Calculated properties

Q: What does DFT-r2SCAN give for TaMo$_3$Ni$_2$ in Fmm2?
A: The heat of formation is 0.0 eV atom⁻¹.

Q: What does DFT-HSE06 give for PtIrSi in P4/nmm?
A: The theoretical bandgap energy is 0.0 eV.

Task: estimate the PBEsol+DMFT result for BaMoN2 in P4/nmm.
Answer: largest screened d-shell local moment in the paramagnetic phase 0.538 μ_B, highest instantaneous on-site magnetic moment of the d electrons 1.752 μ_B and quasiparticle mass renormalization 1.690

Task: estimate the r²SCAN+SOC result for Ba$_2$Sc$_2$AsP in Imma.
Answer: mean density of states in a window of roughly ±0.4 eV centred on E$_F$ 0.878 states/eV per atom and mixing enthalpy with respect to P4/nmm BaScAs and P4/nmm BaScP 1.922 meV atom⁻¹

Task: estimate the DFT-PBEsol result for RhIn2 in P4/mmm.
Answer: mean density of states in a window of roughly ±0.2 eV centred on E$_F$ 0.487 states/eV per atom, average v$_F$ 7.220 10⁵ m/s, Voigt–Reuss–Hill shear modulus 48.09 GPa, modulus of elasticity (Hill average) 126.0 GPa, C$_{11}$ 193.0 GPa and C$_{12}$ 39.25 GPa

Task: estimate the r²SCAN+D3(BJ)-ATM result for ordered Rb$_{0.6}$Na$_{0.4}$I in Immm.
Answer: electron band mass 0.31 m_0

Q: What does DFT (LDA) give for W$_6$GeSi$_2$ in P$\bar{6}$2m?
A: The V/N is 14 Å³/atom.

Q: What does DFT-r2SCAN give for ScBiO$_4$ in P2/c?
A: The theoretical lowest direct band-gap energy E$_{dir}$ is 1.611 eV.

Task: estimate the r²SCAN+D3(BJ) result for CuAgAl$_2$C$_2$O$_2$Cl$_8$ in P1 (ε_[010] = +1.5%, uniaxial) (remark: without LO-TO splitting).
Answer: highest optical phonon frequency at Γ 2200 cm-1

Task: estimate the r²SCAN+D3(BJ) result for Zr$_3$S$_3$Se$_2$Te in P3m1 (biaxially strained by -1.6% in the (0001) plane).
Answer: out-of-plane strain normal to (0001) 0.837 %

Task: estimate the HSE06+BSE result for Na$_2$LiInBr$_6$ in R3.
Answer: lowest direct exciton binding energy 1.218 eV, energy of the lowest optically active exciton 3.214 eV and RI at 589 nm (incl. excitons) 2.021

Q: What does rVV10 give for HfSn$_2$S$_4$Se$_2$ in Cm?
A: The V/N is 25 Å³/atom.

Q: What does TM give for In3Al2N2As3 in R3m (remark: doubtful: it includes the strain energy of another functional's geometry)?
A: The heat of formation is -0.1 eV atom⁻¹.

Task: estimate the DFT-r2SCAN result for Ga$_6$AlAsSb$_6$ in Imm2 (ε_[100] = +0.5%, uniaxial).
Answer: energy difference ΔE with respect to the unstrained lattice 0.203 meV atom⁻¹ and stress along the uniaxial loading direction (positive for tension) 0.464 GPa

Q: What does DFT-PBEsol give for Ba$_2$La$_4$SO$_7$ in R3m?
A: The static dielectric constant κ is 22.

Task: estimate the DFT-r2SCAN result for Co$_2$CdGe$_2$ in P$\bar{3}$m1.
Answer: calculated density 8.415 g/cm³, average nearest-neighbor distance ⟨d$_{NN}$⟩ 2.367 Å, length of lattice vector a 4.284 Å, unit-cell parameter c 4.663 Å and mean distance d$_{avg}$ of the 6 nearest atoms from the Cd site 2.584 Å

Q: What does DFT-PBEsol give for Hf2FeCoAl8 in I4/mmm?
A: The magnetic moment is 0.1 Bohr magnetons per atom.

Task: estimate the r²SCAN+D3(BJ) result for KRbLi$_2$Cd$_2$O$_4$ in Cm (remark: doubtful: it includes the strain energy of another functional's geometry).
Answer: heat of formation -1.5 eV atom⁻¹

Q: What does DFT-PBEsol give for SrCd$_2$C$_3$N$_6$ in C2/m?
A: The longitudinal sound velocity v$_l$ (polycrystalline) is 5.131 km s⁻¹, the shear sound speed (polycrystalline) is 2.212 km s⁻¹ and the θ$_D$^el is 307.5 K.

Q: What does DFT-HSE06 give for MgZn2Al3 in Cmmm?
A: The θ$_D$^el is 333.8 K.

Q: What does DFT-r2SCAN give for PdPt$_2$Sb$_2$ in R$\bar{3}$m (+2% uniaxial deformation along [1$\bar{1}$00], cell otherwise fixed)?
A: The lowest zone-center optical phonon frequency (negative if imaginary) is 58.81 cm-1.

Q: What does HISS give for Ge4S3Se3Te2 in P3m1 (on the lattice of Sn4S3Se3Te2)?
A: The theoretical bandgap energy is 0.0 eV.

Q: What does TASK give for HfTi$_2$GeO$_8$ in Cmmm (using the HfSn$_2$GeO$_8$ cell parameters)?
A: The theoretical lowest direct band-gap energy E$_{dir}$ is 2.572 eV.

Task: estimate the DFT-PBEsol result for Au$_3$ZnGa$_2$ in P4/mmm (remark: without LO-TO splitting).
Answer: highest optical phonon frequency at Γ 159 cm-1